With optPBE-vdW, we obtain for Au$_{3}$InSr$_{2}$Ge$_{4}$ in P-4m2 a N(E) within ~0.4 eV of E$_{F}$ of 0.338 states/eV per atom.